Simulation summary

r²SCAN predicts that Mg₂ScTaO₆ in R3 (+1.5% biaxial strain in the (0001) plane) has a static dielectric constant of 19.3. r²SCAN gives Sr₂TiPbO₆ in Fm3̄m a static dielectric constant of 123.8.